crystal; functional; remark; result
P63mc GaN(10-10) on Fm-3m CdO(100); r2SCAN+rVV10; -; "interface separation energy 1.46 J/m^2; shortest nearest-neighbour distance across the interface 1.95 Å; interface dipole 1.86 eV"
cubic YB₆(110)/tetragonal Dy₂O₂Te(103) interface; r2SCAN+rVV10; this method failed a lab check: work of separation; interface separation energy 1.40 J/m^2
orthorhombic Pt₂Ge₃(001)/rhombohedral LaCuO₂(011̄2) interface; r2SCAN+rVV10; this method failed a lab check: work of separation; interface separation energy 1.01 J/m^2
monoclinic AlGa₃N₄(010) [wurtzite (11-20)]/cubic CaO(100) interface; r2SCAN+rVV10; -; "interface separation energy 0.90 J/m^2; shortest nearest-neighbour distance across the interface 1.84 Å; interface dipole 2.22 eV"
rhombohedral GeTe(112̄0)/orthorhombic PdSe₂(001) interface; r2SCAN+rVV10; -; "interface separation energy 0.34 J/m^2; shortest nearest-neighbour distance across the interface 3.03 Å; interface dipole -0.13 eV"
Zn(0001) on top of B-terminated aluminium diboride-structured NbB₂(0001); r2SCAN+rVV10; -; "work of interfacial separation per unit area 1.71 J/m^2; work of adhesion (limited to the metal's work of cohesion) 1.15 J/m^2; wetting angle 0 °; interlayer distance at the interface 2.27 Å"
cubic ScAl₃(100)/orthorhombic SiSe₂(110) interface; r2SCAN+rVV10; this method failed a lab check: work of separation; interface separation energy 0.59 J/m^2
Bi(0001) on top of calcium hexaboride-structured YB₆(111); r2SCAN+rVV10; -; "work of interfacial separation per unit area 0.48 J/m^2; work of adhesion (limited to the metal's work of cohesion) 0.48 J/m^2; interlayer distance at the interface 2.65 Å"
hexagonal Hf₃Al₃C₅(0001)/cubic CoSi(100) interface; r2SCAN+rVV10; -; "interface separation energy 2.97 J/m^2; shortest nearest-neighbour distance across the interface 2.28 Å; work function difference (Hf₃Al₃C₅ minus CoSi) -1.56 eV"
Fm-3m TiC(100) on P-3m1 Ta2C(0001); r2SCAN+rVV10; -; "interface separation energy 4.47 J/m^2; shortest nearest-neighbour distance across the interface 2.21 Å; work function difference (TiC minus Ta₂C) -0.42 eV"
tetragonal Nb₅Se₄(110)/β-Zr₂N₂S(101̄0) interface; r2SCAN+rVV10; this method failed a lab check: work of separation; interface separation energy 0.73 J/m^2
cubic RuAl(100)/rhombohedral Bi(011̄2) interface; r2SCAN+rVV10; -; "interface separation energy 3.35 J/m^2; shortest nearest-neighbour distance across the interface 2.67 Å; work function difference (RuAl minus Bi) 0.33 eV"
tetragonal Sr₄As₂O(001)/hexagonal SrIn₂P₂(0001) interface; r2SCAN+rVV10; -; "interface separation energy 1.06 J/m^2; shortest nearest-neighbour distance across the interface 2.76 Å; interface dipole -2.29 eV"
Pd(001) on top of B-terminated aluminium diboride-structured TiB₂(0001); r2SCAN+rVV10; this method failed its lab check; "work of interfacial separation per unit area 4.74 J/m^2; work of adhesion (limited to the metal's work of cohesion) 4.20 J/m^2; wetting angle 0 °"
chalcopyrite MgGeP₂(101)/hexagonal BeO(101̄0) interface; r2SCAN+rVV10; -; "interface separation energy 0.80 J/m^2; shortest nearest-neighbour distance across the interface 2.06 Å; interface dipole 1.06 eV"
cubic TiNiSn(110)/cubic Cu₃NbSe₄(110) interface; r2SCAN+rVV10; -; "interface separation energy 1.71 J/m^2; shortest nearest-neighbour distance across the interface 2.35 Å; interface dipole -1.04 eV"
trigonal TiSe₂(0001)/hexagonal MoSe₂(0001) interface; r2SCAN+rVV10; this method failed a lab check: work of separation; interface separation energy 0.31 J/m^2
trigonal CaO₂H₂(0001)/cubic NaF(100) interface; r2SCAN+rVV10; -; "interface separation energy 0.41 J/m^2; shortest nearest-neighbour distance across the interface 1.70 Å; interface dipole -0.64 eV"
cubic LaP(100)/chalcopyrite AgAlTe₂(101) interface; r2SCAN+rVV10; -; "interface separation energy 0.71 J/m^2; shortest nearest-neighbour distance across the interface 2.41 Å; interface dipole -0.90 eV"
C2/c Ta2O5(100) on P42/mnm SnO2(101); r2SCAN+rVV10; -; "interface separation energy 3.35 J/m^2; shortest nearest-neighbour distance across the interface 2.07 Å; interface dipole 0.09 eV"
tetragonal HfO₂(100)/rhombohedral MgPdF₆(011̄2) interface; r2SCAN+rVV10; -; "interface separation energy 0.68 J/m^2; shortest nearest-neighbour distance across the interface 2.09 Å; interface dipole -1.21 eV"
Au(001) on top of TiSi-terminated Mn5Si3-structured Ti₅Si₃(0001); r2SCAN+rVV10; this method failed its lab check; "work of interfacial separation per unit area 2.78 J/m^2; work of adhesion (limited to the metal's work of cohesion) 2.78 J/m^2; wetting angle 6 °"
β-TeO₃(011̄2)/tetragonal Ca₂ZnN₂(001) interface; r2SCAN+rVV10; -; "interface separation energy 3.45 J/m^2; shortest nearest-neighbour distance across the interface 2.20 Å; interface dipole 5.96 eV"
fcc Ni(100)/cubic TiC(100) interface; r2SCAN+rVV10; -; "interface separation energy 3.50 J/m^2; shortest nearest-neighbour distance across the interface 1.99 Å; work function difference (Ni minus TiC) 0.54 eV"